First-principles data

DFT-r2SCAN predicts that the (0 0 1) surface of Bi4SY5 (I4/m, tetragonal) (9.2 Å film) has a work function Φ of 3.5 eV.
DFT-PBEsol predicts that a V_S⁰ center in a sheet of Hf3SSe2Te3 (36-atom cell) (remark: doubtful) has a work function Φ of 4.7 eV.